{"formula": "2H-aluminum nitride", "case": "Mg–C defect pair (MgAl–CN), charge +1, spin 1/2, about C1 symmetry, nucleus: Al with 3 N at 1.85 to 1.90 Å and 1 C at 2.25 Å, 2.25 Å from the atom with the most spin", "xc": "HSE06", "remark": "this charge is never the stable one; the isotropic part lacks core polarization", "smallest-magnitude principal value of the ²⁷Al hyperfine tensor [MHz]": 19.8, "intermediate-magnitude principal value of the ²⁷Al hyperfine tensor [MHz]": 20.3, "largest-magnitude principal value of the ²⁷Al hyperfine tensor [MHz]": 40.3}
{"formula": "hexagonal lanthana", "case": "Al–Al defect pair (AlLa–AlLa), charge +1, spin 1/2, about C1 symmetry, nucleus: Al with 4 O at 1.77 to 1.86 Å and 1 Al at 2.65 Å, part of the defect, 5.96 Å from the atom with the most spin", "xc": "HSE06", "remark": "the isotropic part lacks core polarization", "smallest-magnitude principal value of the ²⁷Al hyperfine tensor [MHz]": -0.12, "intermediate-magnitude principal value of the ²⁷Al hyperfine tensor [MHz]": -0.14, "largest-magnitude principal value of the ²⁷Al hyperfine tensor [MHz]": 0.15}
{"formula": "alpha-aluminum oxide", "case": "vacancy–Ca defect pair (VAl–CaAl), charge -3, spin 1/2, about C1 symmetry, nucleus: Al with 6 O at 1.83 to 1.97 Å, part of the defect, 3.7 Å from the atom with the most spin", "xc": "HSE06", "remark": "the isotropic part lacks core polarization", "smallest-magnitude principal value of the ²⁷Al hyperfine tensor [MHz]": -0.34, "intermediate-magnitude principal value of the ²⁷Al hyperfine tensor [MHz]": -0.43, "largest-magnitude principal value of the ²⁷Al hyperfine tensor [MHz]": 0.60}
{"formula": "diamond cubic Si", "sg": "Fd-3m", "case": "Al on Si's site next to Te on Si's site, charge 0, spin 1/2, about C3v symmetry, nucleus: Al with 3 Si at 2.40 Å and 1 Te at 2.69 Å, part of the defect, 4.27 Å from the atom with the most spin", "xc": "HSE06", "remark": "the cell is far too small for this state; the isotropic part lacks core polarization", "smallest-magnitude principal value of the ²⁷Al hyperfine tensor [MHz]": 5.45, "intermediate-magnitude principal value of the ²⁷Al hyperfine tensor [MHz]": 5.45, "largest-magnitude principal value of the ²⁷Al hyperfine tensor [MHz]": 9.16}
{"formula": "sinoite (disilicon dinitride oxide)", "case": "Al–Al defect pair (AlSi–AlSi), charge 0, spin 1, about C1 symmetry, nucleus: Al with 1 O at 1.68 Å and 3 N at 1.79 to 1.89 Å, part of the defect, 1.86 Å from the atom with the most spin", "xc": "HSE06", "remark": "the isotropic part lacks core polarization", "smallest-magnitude principal value of the ²⁷Al hyperfine tensor [MHz]": -23.7, "intermediate-magnitude principal value of the ²⁷Al hyperfine tensor [MHz]": -24.3, "largest-magnitude principal value of the ²⁷Al hyperfine tensor [MHz]": -25.3}